Computed values

Ag1 Au8 Sn2 in C2/m was studied in PBEsol, where its D(E) averaged from about 0.4 eV below to about 0.4 eV above EF equals 0.294 states/eV per atom.